- Sn2GeS3 (Pnma), (100) facet, against: TiO2: r2SCAN+rVV10 semi-local DFT ionization potential (IP) 4.78 eV, electron affinity (semilocal DFT) 3.77 eV
- cubic pyrochlore Ca2Ta2O7, (211) facet, against: GaAs: r2SCAN meta-GGA (remark: a learned potential puts a cut that couldn't be used 0.17 J/m² lower) semi-local DFT ionization potential (IP) 5.09 eV, electron affinity (semilocal DFT) 2.32 eV
- Cd4(SH)S3Cl (P21/m), (001) facet: r2SCAN+rVV10 semi-local DFT ionization potential (IP) 6.18 eV, electron affinity (semilocal DFT) 4.19 eV
- ScHfTaO6 (Pbcn), (010) facet, against: SiC: r2SCAN meta-GGA (remark: from the mean of two faces 0.5 eV apart; about 0.9 eV more on a face of like energy) semi-local DFT ionization potential (IP) 7.28 eV, electron affinity (semilocal DFT) 2.71 eV
- LiAsTeO6 (P321), (10-10) facet: r2SCAN+rVV10 semi-local DFT ionization potential (IP) 8.97 eV, electron affinity (semilocal DFT) 6.52 eV
- Tl3In5(OH)16F8 (P-1), (001) facet: r2SCAN+rVV10 (remark: from the mean of two faces 0.8 eV apart) semi-local DFT ionization potential (IP) 7.70 eV, electron affinity (semilocal DFT) 5.48 eV
- CsLiAl4Sb2Te4 (I-4m2), (001) facet: r2SCAN+rVV10 semi-local DFT ionization potential (IP) 1.82 eV, electron affinity (semilocal DFT) 0.37 eV
- Ga8RhO12F3 (P-3), (0001) facet: r2SCAN+rVV10 semi-local DFT ionization potential (IP) 7.87 eV, electron affinity (semilocal DFT) 5.85 eV
- Si9C9F (P-3m1), (0001) facet: r2SCAN+rVV10 semi-local DFT ionization potential (IP) 8.20 eV, electron affinity (semilocal DFT) 6.16 eV
- Na2Bi2HfTi2O10 (P21/c), (100) surface, against: CdTe: r2SCAN+rVV10 semi-local DFT ionization potential (IP) 4.99 eV, electron affinity (semilocal DFT) 2.22 eV
- RbPb2IBr4 (I4/mcm), (102) facet, against: water: r2SCAN+rVV10 (remark: about 0.8 eV more on a face of like energy) semi-local DFT ionization potential (IP) 6.28 eV, electron affinity (semilocal DFT) 3.52 eV
- BaAlON (Cmce), (001) facet: r2SCAN+rVV10 semi-local DFT ionization potential (IP) 3.56 eV, electron affinity (semilocal DFT) 1.14 eV
- CrMoO6 (P21/m), (100) facet: r2SCAN+rVV10 semi-local DFT ionization potential (IP) 8.85 eV, electron affinity (semilocal DFT) 7.09 eV
- NdLuO3 (Pnma), (121) surface, atoms: as cut, against: InP: r2SCAN meta-GGA (remark: 4f levels left out) semi-local DFT ionization potential (IP) 7.04 eV, electron affinity (semilocal DFT) 2.01 eV, E_CBM − E_CBM(InP) at the semi-local DFT level 2.33 eV, hole barrier ΔEv from InP with a semi-local functional 1.68 eV, limiting barrier height for carriers from InP without a hybrid functional 1.68 eV
- LaNd6BiO12 (R-3), (0001) facet: r2SCAN+rVV10 (remark: about 0.7 eV more on a face of like energy; 4f levels left out) semi-local DFT ionization potential (IP) 3.16 eV, electron affinity (semilocal DFT) -0.11 eV
- Mg3CdTe4 (P-43m), (110) facet, against: water: r2SCAN+rVV10 semi-local DFT ionization potential (IP) 6.01 eV, electron affinity (semilocal DFT) 3.60 eV
- InVO2F4 (P2/c), (100) facet: r2SCAN+rVV10 semi-local DFT ionization potential (IP) 8.58 eV, electron affinity (semilocal DFT) 6.51 eV
- Al2S3 (R-3c), (0001) surface: r2SCAN meta-GGA semi-local DFT ionization potential (IP) 7.40 eV, electron affinity (semilocal DFT) 4.52 eV
- GeSi7C8 (F-43m), (110) surface: r2SCAN+rVV10 semi-local DFT ionization potential (IP) 6.20 eV, electron affinity (semilocal DFT) 4.46 eV
- K3NaMg6Sn2O12 (C2/m), (001) surface: r2SCAN+rVV10 (remark: about 3.7 eV more on a face of like energy) semi-local DFT ionization potential (IP) 1.30 eV, electron affinity (semilocal DFT) -2.83 eV
- Ta4Mo2Re2O23 (R32), (0001) facet: r2SCAN+rVV10 (remark: the crystal distorts in a learned potential) semi-local DFT ionization potential (IP) 8.90 eV, electron affinity (semilocal DFT) 7.29 eV
- Ra3BaSrO(O2)4 (P4/nmm), (001) facet: r2SCAN meta-GGA semi-local DFT ionization potential (IP) 4.39 eV, electron affinity (semilocal DFT) 1.46 eV
- LaYO2(O2) (P21/m), (11-1) surface: r2SCAN meta-GGA semi-local DFT ionization potential (IP) 5.67 eV, electron affinity (semilocal DFT) 1.66 eV
- NaLiAl2Te4 (I-4), (101) facet, against: water: r2SCAN+rVV10 (remark: from the mean of two faces 0.6 eV apart) semi-local DFT ionization potential (IP) 5.75 eV, electron affinity (semilocal DFT) 2.95 eV